Calculated properties

Within r²SCAN0, indium at the gallium position (site 2 of 2) in hexagonal gallium(III) sulfide (1 of 12 replaced) is found to have a calculated widest band gap in the vicinity of the Fermi level of 3.816 eV and a calculated energy of the lowest unoccupied state relative to the highest occupied state of 3.816 eV. In experiments on undoped Ga2S3 (α, monoclinic, Cc), the optical gap is 3.44 eV.
Within DFT (PBEsol), ordered Cd$_{0.4}$Zn$_{0.6}$S (space group C2, monoclinic) is found to have a cell volume per atom of 21.2 Å3/atom.